Computed values

PET-OMat-S (machine-learned potential) run on Rb₂PbGe₂Se₄ in C2/m finished: Debye temperature ΘD from the average sound velocity = 147.6 K
DFT-PBEsol run on Cs₄BeAs₂ in R3̄m finished: Debye temperature ΘD from the average sound velocity = 122.6 K
DFT-r2SCAN run on B₂Al₃N₅ in Imm2 finished: Debye temperature ΘD from the average sound velocity = 1153 K
DFT-HSE06 run on Y₃Ga₂Sn₂ in C2/m finished: Debye temperature ΘD from the average sound velocity = 289.2 K
MACE-MPA-0 (machine-learned potential) run on Cr₁₂Ga₂Sn in I4/m finished: Debye temperature ΘD from the average sound velocity = 499.2 K
DFT-r2SCAN run on SrPbAl₂O₆ in Fm3̄m finished: Debye temperature ΘD from the average sound velocity = 522.6 K
PET-OMat-S (machine-learned potential) run on Pd₂Pt₈Ag in C2/m finished: Debye temperature ΘD from the average sound velocity = 216.6 K
SevenNet-l3i5 (machine-learned potential) run on Sc₂CuS₂Te₂O₁₄ in P1̄ finished: Debye temperature ΘD from the average sound velocity = 324.6 K
DFT-PBEsol run on V₅Al in Cmmm finished: Debye temperature ΘD from the average sound velocity = 468.2 K
MACE-MPA-0 (machine-learned potential) run on Ga5N2P3 in Imm2 finished: Debye temperature ΘD from the average sound velocity = 391.4 K
DFT-r2SCAN run on Ba₄Cu₂Au in C2/m finished: Debye temperature ΘD from the average sound velocity = 130.1 K
DFT-PBEsol run on AgGeSiP₃ in P1 finished: Debye temperature ΘD from the average sound velocity = 358.3 K
DFT-PBEsol run on Ti₃Pt₂NiSi₃ in P3m1 finished: Debye temperature ΘD from the average sound velocity = 418.8 K
DFT-PBEsol run on Ti₆Ru₅Ir in Immm finished: Debye temperature ΘD from the average sound velocity = 477.3 K
DFT-PBEsol run on Ta₄Pd in P1̄ finished: Debye temperature ΘD from the average sound velocity = 266.3 K
DFT-PBEsol run on Nb₈Fe in Fmmm finished: Debye temperature ΘD from the average sound velocity = 309.3 K